LAK on r²SCAN geometries gives a Ga atom (bonded to 4 O; 2.46 Å from the defect) at interstitial H (charge -1; as a hydroxyl; nearest metals Ga at 2.5 Å, In at 2.7 Å, Zn at 3.0 Å, In at 3.4 Å and In at 3.5 Å) in amorphous InGaZnO4 (cooled at 270 K/ps) (remark: such values missed their lab check; a learned potential made the glass; it may ionize in a larger cell; metals trap two of the electrons, and in HSE06 such forms are almost never as stable as charge +1) a ⁷¹Ga C_Q of -15.2 MHz.